Simulation summary

HSE06 gives monoclinic Y$_6$C$_2$Te$_3$S (space group C2/m, monoclinic) a theoretical VBM–CBM gap of 0.00 eV.
HSE06 gives orthorhombic Ba$_2$Pa(SH)S$_4$ (space group Cmc2$_1$, orthorhombic) a theoretical VBM–CBM gap of 2.40 eV.
r2SCAN gives monoclinic NiAg$_2$Au$_8$ (space group C2/m, monoclinic) a theoretical VBM–CBM gap of 0.00 eV.
r2SCAN predicts that orthorhombic BaAlSi$_2$ (space group Pnma, orthorhombic) has a theoretical VBM–CBM gap of 0.00 eV.
r²SCAN+rVV10 predicts that rhombohedral CsNa$_2$PuI$_6$ (space group R3, rhombohedral) has a theoretical VBM–CBM gap of 1.02 eV.
HSE06 gives rhombohedral Na$_6$PtAs$_2$ (space group R$\bar{3}$m, rhombohedral) a theoretical VBM–CBM gap of 0.50 eV.
r2SCAN gives monoclinic Hf$_2$NiRh (space group P2$_1$/m, monoclinic) a theoretical VBM–CBM gap of 0.00 eV.
GW (G₀W₀@r²SCAN) gives AgCd2GaSe4 (space group I-42m) a theoretical VBM–CBM gap of 1.56 eV. Measurements on AgCd2GaSe4 (phase not stated) find a band gap of 1.74 eV (77 K, approximate value).
HSE06 gives trigonal Rb$_3$Ag$_2$HgF$_9$ (space group P$\bar{3}$m1, trigonal) a theoretical VBM–CBM gap of 0.15 eV.
HSE06 predicts that Ba2YInO5 (space group Cmc21) has a theoretical VBM–CBM gap of 4.04 eV.
r2SCAN gives orthorhombic V$_2$Pd$_8$Cu (space group Immm, orthorhombic) a theoretical VBM–CBM gap of 0.00 eV.
HSE06 gives K2PuBr2Cl4 (space group C2/m) a theoretical VBM–CBM gap of 2.58 eV.
HSE06 predicts that monoclinic C$_{12}$H$_{14}$CdI$_2$N$_2$ (space group C2/c, monoclinic) has a theoretical VBM–CBM gap of 4.33 eV.
HSE06 gives tetragonal BaYMn$_2$O$_5$ (space group P4/nmm, tetragonal) a theoretical VBM–CBM gap of 0.83 eV.
HSE06 gives tetragonal ordered CsI$_{0.5}$Br$_{3.5}$ (space group I4/mmm, tetragonal) a theoretical VBM–CBM gap of 2.31 eV.
HSE06 gives monoclinic Na$_2$ZnSi$_2$S$_6$ (space group Cc, monoclinic) a theoretical VBM–CBM gap of 4.33 eV.
HSE06 predicts that monoclinic C$_{15}$H$_{11}$F$_3$N$_2$O$_2$Pd (space group Cc, monoclinic) has a theoretical VBM–CBM gap of 3.26 eV.
HSE06 gives monoclinic BaGaAlO$_4$ (space group C2, monoclinic) a theoretical VBM–CBM gap of 5.36 eV.
HSE06 predicts that cubic CaIr$_4$As$_{12}$ (space group Im$\bar{3}$, cubic) has a theoretical VBM–CBM gap of 0.00 eV.
HSE06 gives monoclinic CaSnVO$_5$ (space group C2/c, monoclinic) a theoretical VBM–CBM gap of 2.84 eV.
HSE06 predicts that monoclinic ErTb2Li3Se6 (space group C2/m) (remark: 4f levels left out) has a theoretical VBM–CBM gap of 2.34 eV.
HSE06 gives Na4TeO5 (space group P-1) a theoretical VBM–CBM gap of 4.02 eV.
HSE06 predicts that SrIr2Si2 (space group P4/nmm) has a theoretical VBM–CBM gap of 0.00 eV.
HSE06 gives triclinic Ni$_6$O$_7$ (space group P$\bar{1}$, triclinic) a theoretical VBM–CBM gap of 1.69 eV.